LAK on r2SCAN geometries gives an O atom (bonded to 2 In, 1 Ga and 1 Zn; 3.98 Å from the defect) at interstitial H (charge +1; as a hydroxyl; nearest metals Zn at 2.2 Å, In at 2.6 Å, Ga at 2.7 Å, In at 2.8 Å and Ga at 2.9 Å) in a-InGaZnO4 (remark: such values missed their lab check; a learned potential made the glass) an oxygen-17 quadrupolar coupling C_Q of 2.81 MHz.